a 5-layer stack of WS2 in AbA BaB CbC BcB CbC stacking (sites labeled bottom to top, uppercase for anions and lowercase for cations) was studied in rev-vdW-DF2 (remark: not checked against measurements), where its in-plane lattice parameter a constrained to the monolayer value equals 3.170 angstrom, its binding energy per interface between layers equals 22.79 meV/Å², its out-of-plane potential difference (top minus bottom, in vacuum) equals 61.2 mV and its OOP 2D polarization (positive when pointing up) equals 0.542 pC/m.
a 5-layer stack of WSe2 in AbA BcB CaC AbA BcB stacking (sites lettered from the bottom, anions in capitals) was studied in optB86b-vdW (remark: not checked against measurements), where its in-plane lattice parameter a constrained to the monolayer value equals 3.297 angstrom, its binding energy per interface between layers equals 24.83 meV/Å², its out-of-plane potential difference (top minus bottom, in vacuum) equals -203.5 mV and its OOP 2D polarization (positive when pointing up) equals -1.802 pC/m.
Within DFT (LDA), a 5-layer stack of MoS2 in AbA BcB CaC BcB AbA stacking (sites labeled bottom to top, uppercase for anions and lowercase for cations) (remark: not checked against measurements) is found to have an in-plane lattice parameter a constrained to the monolayer value of 3.120 angstrom, an out-of-plane potential difference (top minus bottom, in vacuum) of 0.0 mV and an OOP 2D polarization (positive when pointing up) of 0.000 pC/m.
a 5-layer stack of BN in Ab Ba Ac Ca Ac stacking (sites labeled bottom to top, uppercase for anions and lowercase for cations) was studied in r²SCAN+rVV10, where its in-plane lattice parameter a constrained to the monolayer value equals 2.498 angstrom.